Calculated properties

Cu<sub>2</sub>BeSiTe<sub>4</sub> (P-42m, No. 111) by r2SCAN => volume 25.1 Å³ per atom
Mn<sub>5</sub>GaO<sub>8</sub> (I-4m2, No. 119) by r2SCAN => volume 11.0 Å³ per atom